HSE predicts that Si on Ga's site next to a vacancy of Ga in β-Ga2O3 (space group C2/m) (charge -1, spin 1/2, on the Ga site with 4 O at a mean 1.84 Å and the Ga site with 4 O at a mean 1.84 Å, about Cs symmetry, nucleus: Ga with 6 O at 1.91 to 2.05 Å, 2.05 Å from the atom with the most spin, mean of 2 alike) (remark: this charge is never the stable one; the isotropic part lacks core polarization) has a principal ⁶⁹Ga hyperfine value (smallest in size) of -81.2 MHz, a principal ⁶⁹Ga hyperfine value (middle in size) of -84.8 MHz and a principal ⁶⁹Ga hyperfine value (largest in size) of -85.4 MHz.